{"compound": "threefold-coordinated As with a dangling bond (bonded to one Al, one Ga and one In) near the interface of Al2O3 on As-terminated (001) In0.5Ga0.5As", "system": "1.1 Å into the In0.5Ga0.5As from interface 1, the upper As-terminated (001) face of In0.5Ga0.5As against Al2O3, total charge 0, reaction: As-H + H2O → As-OH + H2", "method": "RPBE + transition-state theory with a kT/h prefactor", "remark": "one path at one site in one model; an end point may not be fully relaxed; may include a change elsewhere in the stack; more than one step, with one saddle converged; not checked against measurements", "log10 of the zero-point-energy-corrected forward reaction frequency in Hz (s⁻¹) at 125 °C": -5.4, "log10 of the zero-point-energy-corrected forward reaction frequency in Hz (s⁻¹) at 400 °C": 2.3}
{"compound": "•Ge≡O3 defect near the GeO2/Ge(001) interface", "system": "3.7 Å into the amorphous GeO2 from interface 2, total charge 0, reaction: Ge-H + HCl → Ge-Cl + H2", "method": "HSE06 + transition-state theory with a kT/h prefactor", "remark": "one path at one site in one model; the reactants have a lower arrangement; not checked against measurements", "log10 of the zero-point-energy-corrected forward reaction frequency in Hz (s⁻¹) at 125 °C": -17.7, "log10 of the zero-point-energy-corrected forward reaction frequency in Hz (s⁻¹) at 400 °C": -5.0}